Simulation summary

monoclinic N2Se2Sr5 in C2/m; MACE-MPA-0 (machine-learned potential); bulk modulus B_0: 44 GPa
trigonal HgS5SeZn5 in P3m1, -0.8% axial strain in the [0001] direction; M11; absorption edge at α = 10 μm⁻¹: 6.901 eV; R(589 nm): 10.62 %; refractive index at a wavelength of 589 nm: 1.967; extinction coefficient at 589 nm: 0.000; refractive index at a wavelength of 193 nm: 2.293; extinction coefficient at 193 nm: 0.000
tetragonal Zr-Ir-Co compound Zr2IrCo in P4/mmm; PBEsol; magnetic moment: 0.30 μ_B/atom
monoclinic TCNE in P21/c, +0.8% isotropic strain within the (010) plane; SevenNet-l3i5+D3(BJ) (machine-learned potential); atomic volume: 15.6 Å3/atom
tetragonal zirconium arsenide (Zr3As) in I-4, in the Zr3Sb lattice; BEEF-vdW; theoretical VBM–CBM gap: 0.00 eV
La2Zn6SiGe in Amm2; SG4; electronic DOS in a window of about ±0.2 eV centered on the Fermi energy: 0.272 states/eV per atom
L12 TiAl3 in Pm-3m; HSE03; electronic DOS in a window of about ±0.2 eV centered on the Fermi energy: 0.539 states/eV per atom; ⟨v_F⟩: 5.445 10⁵ m/s; VRH shear modulus G: 75.83 GPa; VRH-averaged elastic modulus E: 186.1 GPa; elastic modulus C11: 206.1 GPa; elastic modulus C12: 67.40 GPa; vs expt.: TiAl3 (tI8, I4/mmm): shear modulus 93 GPa (polycrystal, average of single-crystal constants); TiAl3 (I4/mmm): Young's modulus 215 GPa
cubic manganese germanide (Mn3Ge) in Pm-3m, shear strain of +1.5% between the [001] and [110] directions; mBEEF; magnetic moment: 1.77 μ_B/atom; vs expt.: unstrained Mn3Ge (D0_22, I4/mmm): saturation moment per atom 0.23 μB (298 K, composition Mn3.4Ge)